Simulation summary

Formula, Space group, System, Method, Remark, Result
Zr3NbN4 (11-20), R-3m, d_slab = 8.0 Å, r²SCAN+rVV10, -, surface energy per unit area 3.04 J/m²
V5RuGe2, P-4m2, -, GGA-PBEsol, -, density of states N(E) averaged over approximately E_F ± 0.4 eV 0.614 states/eV per atom
CsGaSe2, C2/c, "point defect As_{Se}, 1 out of 16", r²SCAN+rVV10, doubtful: it includes the strain energy of another functional's geometry, ΔE_sub 2.12 eV
fluorite-type PtSn2, Fm-3m, "Sc substituting for Sn, 1 in 16", r²SCAN, -, density of states N(E) averaged over approximately E_F ± 0.4 eV 0.324 states/eV per atom
LaTlInBiSe4, P2/m, -, GGA-PBEsol, -, transverse wave speed c_T in a polycrystalline solid 1.697 km s⁻¹; θ_D^el 182.0 K
SrLa3MgIn3, R3m, -, HSE, doubtful: it includes the strain energy of another functional's geometry, formation energy referenced to the R-3m phases of La4MgIn3 and Sr4MgIn3 0.419 meV per atom
InAlO3, R3, "neutral point defect H_{i}, 40 atoms per supercell", HSE, -, calculated largest gap near E_F 3.850 eV; calculated occupied-unoccupied gap 0.000 eV
Nb3WAl2C2, P3m1, "neutral point defect W_{i}, 32 atoms per supercell", HSE, -, density of states N(E) averaged over approximately E_F ± 0.4 eV 0.332 states/eV per atom
Tl2HgBr4 (110), C2/m, d_slab = 8.4 Å, HSE, -, VBM depth below vacuum 6.89 eV
GdHg (110), Pm-3m, d_slab = 15.7 Å, r²SCAN, -, net magnetization 3.94 Bohr magnetons per atom
La3LuTe2SeS, Pm, -, PET-OMAD-S (machine-learned potential), -, bulk modulus K 63 GPa
ordered Sr0.75Ca0.25S, P4/mmm, -, MACE-MPA-0 (machine-learned potential), without LO-TO splitting, highest Γ-point phonon frequency 265 cm⁻¹
Zr2PdAl3, P6_3/mmc, -, GGA-PBEsol, -, density of states N(E) averaged over approximately E_F ± 0.4 eV 0.830 states/eV per atom; modulus of rigidity (Hill average) 80.40 GPa; VRH-averaged elastic modulus E 200.8 GPa; elastic stiffness c11 241.5 GPa; elastic stiffness c12 69.67 GPa; elastic stiffness c13 87.17 GPa
Ga7PAs6, Cm, "neutral point defect V_{Ga} (site 4 of 7), 42 atoms per supercell, pure elements as reference", GGA-PBEsol, doubtful, defect formation enthalpy ΔH_f 3.03 eV
BaMgAg (001), Pnma, d_slab = 17.9 Å, GGA-PBEsol, doubtful, density of states N(E) averaged over approximately E_F ± 0.2 eV 0.756 states/eV per atom
V2Co2Zn, P4/mbm, -, DFT-LDA, -, density of states N(E) averaged over approximately E_F ± 0.2 eV 0.775 states/eV per atom